DFT results

We ran transition-state theory on optB88-vdW//r2SCAN+rVV10 (no better than guessing on published processes) on the initial uptake of bis(ethylcyclopentadienyl)ruthenium with no inhibitor on bare Ru(0001) versus hydroxylated rutile SnO2(110), with 4.7 terminal OH and 4.7 bridging OH per nm² (precursor pressure of 10 Pa) (remark: r2SCAN+rVV10 missed its lab check on sticking probabilities; first steps on ideal surfaces, not a film's selectivity; this approach missed its lab check on selectivity; uptake on Ru(0001) may be too high) and found that its log10 of the uptake rate ratio of Ru(0001) to SnO2 at 150 °C is 13.5, its log10 of the uptake rate ratio of Ru(0001) to SnO2 at 250 °C is 11.7 and its log10 of the uptake rate ratio of Ru(0001) to SnO2 at 350 °C is 10.4.